Computed values

When CaAgZn (Ima2) is calculated with DFT-r2SCAN, the density of states at the Fermi level is 0.53 per eV per atom.

We ran DFT-r2SCAN on Sr2PdCu3Ge4 (P-4m2) and found that its density of states at the Fermi level is 0.44 per eV per atom.